{"compound": "the reaction MoOF* → MoF* + O* on Mo(111)", "method": "RPBE//rev-vdW-DF2", "remark": "this method puts whole depositions too far uphill", "reaction energy at infinite separation of the adsorbed species [eV]": 0.24}